First-principles data

Calculations on La4Pt4MgCd (space group C2/m, no. 12) with WC (remark: doubtful: it includes the strain energy of another functional's geometry) yield an enthalpy of mixing ΔH_mix from the Immm end members La2Pt2Mg and La2Pt2Cd of -3.884 meV per atom.